DFT (LDA) run on Cd2Zn2S3Se [P3m1, no. 156], Cd_{Zn}× (next to 4 S), calculated in a cell of 32 atoms finished: theoretical width of the largest electronic gap close to E_F = 0.943 eV, theoretical HOMO-LUMO gap = 0.943 eV
DFT (r2SCAN) run on zinc thiogallate [P-42m, no. 111], Ag_{Zn}, 1 of 4 replaced finished: theoretical width of the largest electronic gap close to E_F = 2.142 eV, theoretical HOMO-LUMO gap = 0.000 eV
hybrid DFT (HSE06) run on FrSbO3 [P-1, no. 2], v_{Sb}×, calculated in a cell of 30 atoms finished: theoretical width of the largest electronic gap close to E_F = 1.563 eV, theoretical HOMO-LUMO gap = 1.563 eV, net spin magnetic moment per cell = 5 μB, maximum atom-resolved spin moment = 0.825 μB
hybrid DFT (HSE06) run on BaGa2B2O7 [Cmcm, no. 63], v_{Ga}×, calculated in a cell of 24 atoms finished: theoretical width of the largest electronic gap close to E_F = 2.893 eV, theoretical HOMO-LUMO gap = 0.503 eV, net spin magnetic moment per cell = 3 μB, maximum atom-resolved spin moment = 0.760 μB